First-principles data

Task: estimate the r2SCAN-D4//ωB97X-D3(BJ) result for the reactant complex of the gas-phase reaction HfCpCl3 + Si(OH)(CH3)(OSiH3)2 → Hf(OSi(CH3)(OSiH3)2)CpCl2 + HCl (singlet; second reactant: a molecular model of a silanol beside a methyl; surface modeled: a low-k organosilicate) (remark: not checked against measurements).
Answer: enthalpy minus the summed enthalpies of the isolated reactants, all at 298 K -54.2 kJ mol⁻¹

Q: What does CCSD(T)//ωB97X-D3(BJ) give for the gas-phase reaction e + Mo(O)HCl → Mo(O)H + Cl⁺ + 2e (remark: not checked against measurements; some of this molecule's thresholds have a large triples correction)?
A: The thermochemical onset at 0 K is 17.58 eV.

Q: What does rev-vdW-DF2 give for the band of the rock of CH3 bonded to C (mixed with the twist of CH2 bonded to C and S; C-C stretch of CH3 bonded to C; the higher in wavenumber of 2 such; 2 modes per cell) at the reacting site after the step OH* + EtSH → SEt* + H2O on hydroxylated monoclinic HfO2(-111), with 2.3 terminal OH and 2.3 bridging OH per nm² (1.3 nm² cell) (remark: such values missed their lab check in r2SCAN+rVV10; the product may have lower forms)?
A: The harmonic band position averaged over modes with intensities as weights is 1026 cm-1.

Task: estimate the DD-PBE0 on HSE06 geometries result for the (C_i–C_i) defect complex in 4H-SiC (4H polytype, charge +1, spin 1/2, about Cs symmetry, nucleus: Si with 5 C at 1.78 to 2.06 Å and 2 Si at 2.64 Å, 1.78 Å from the atom with the most spin).
Answer: local spin population from Voronoi analysis 0.064 electrons